DFT results

| Formula | Space group | Functional | Result |
|---|---|---|---|
| cubic Sc-Cu-Sn compound ScCu₄Sn | F4̄3m, cubic | LDA (VWN) | mean density of states in a window of roughly ±0.2 eV centred on EF 0.686 states/eV per atom |
| hexagonal Ce-Ni-Al compound CeNiAl | P6̄2m, hexagonal | r2SCAN | formation energy from the elements -0.5 eV/atom |